Calculated properties

Calculations on ThTc2Si2 (I4/mmm, #139) with r2SCAN yield an interband ε2 at 3 eV of 13 and an interband ε2 at 5 eV of 9.8.
With r2SCAN, we obtain for ordered Ba0.5Ca2.5Zn2 (P4/mmm, #123) an interband ε2 at 0.5 eV of 72, an interband ε2 at 0.75 eV of 30, an interband ε2 at 1 eV of 18, an interband ε2 at 1.25 eV of 13, an interband ε2 at 1.5 eV of 11 and an interband ε2 at 2 eV of 8.9.
Calculations on BaLaZn2 (P4/mmm, #123) with r2SCAN yield an interband ε2 at 0.5 eV of 44, an interband ε2 at 0.75 eV of 38, an interband ε2 at 1 eV of 27, an interband ε2 at 1.25 eV of 20, an interband ε2 at 1.5 eV of 19 and an interband ε2 at 2 eV of 18.
Calculations on La2Pd4InAl (P-3m1, #164) with r2SCAN yield an interband ε2 at 3 eV of 10 and an interband ε2 at 5 eV of 7.0.
With r2SCAN, we obtain for Ni3Ga2S2 (R-3m, #166) an interband ε2 at 0.5 eV of 61, an interband ε2 at 0.75 eV of 28, an interband ε2 at 1 eV of 20, an interband ε2 at 1.25 eV of 16, an interband ε2 at 1.5 eV of 13 and an interband ε2 at 2 eV of 14.
Calculations on La3BiN (Pm-3m, #221) with r²SCAN+rVV10 yield an interband ε2 at 3 eV of 11 and an interband ε2 at 5 eV of 9.7.
With r2SCAN, we obtain for V2MnAl (Immm, #71) an interband ε2 at 3 eV of 20 and an interband ε2 at 5 eV of 8.4.
With r2SCAN, we obtain for WCr (Pm-3m, #221) an interband ε2 at 0.5 eV of 28, an interband ε2 at 0.75 eV of 47, an interband ε2 at 1 eV of 66, an interband ε2 at 1.25 eV of 57, an interband ε2 at 1.5 eV of 36 and an interband ε2 at 2 eV of 29.
Calculations on La2Pt3AuSb4 (P-4m2, #115) with r2SCAN yield an interband ε2 at 0.5 eV of 61, an interband ε2 at 0.75 eV of 54, an interband ε2 at 1 eV of 28, an interband ε2 at 1.25 eV of 20, an interband ε2 at 1.5 eV of 17 and an interband ε2 at 2 eV of 19.
With r2SCAN, we obtain for PtAgIn4 (P4/mmm, #123) an interband ε2 at 3 eV of 7.2 and an interband ε2 at 5 eV of 4.0.
With r2SCAN, we obtain for CaScAu4Ga2 (R-3m, #166) an interband ε2 at 0.5 eV of 94, an interband ε2 at 0.75 eV of 72, an interband ε2 at 1 eV of 42, an interband ε2 at 1.25 eV of 27, an interband ε2 at 1.5 eV of 19 and an interband ε2 at 2 eV of 10.
With r2SCAN, we obtain for BaSrPdPt (Amm2, #38) an interband ε2 at 3 eV of 10 and an interband ε2 at 5 eV of 5.1.
Calculations on Mg14AlSn (Amm2) with r2SCAN yield an interband ε2 at 0.5 eV of 203, an interband ε2 at 0.75 eV of 132, an interband ε2 at 1 eV of 75, an interband ε2 at 1.25 eV of 42, an interband ε2 at 1.5 eV of 25 and an interband ε2 at 2 eV of 12.
Calculations on NbNi9Si2 (P4/mmm, #123) with r2SCAN yield an interband ε2 at 0.5 eV of 29, an interband ε2 at 0.75 eV of 61, an interband ε2 at 1 eV of 52, an interband ε2 at 1.25 eV of 54, an interband ε2 at 1.5 eV of 53 and an interband ε2 at 2 eV of 29.
Calculations on BaAg2AlTe4 (I-42m, #121) with r²SCAN+rVV10 yield an interband ε2 at 3 eV of 6.1 and an interband ε2 at 5 eV of 9.6.
Calculations on BaAu2GaGe (I-4m2, #119) with r2SCAN yield an interband ε2 at 0.5 eV of 57, an interband ε2 at 0.75 eV of 42, an interband ε2 at 1 eV of 32, an interband ε2 at 1.25 eV of 28, an interband ε2 at 1.5 eV of 21 and an interband ε2 at 2 eV of 13.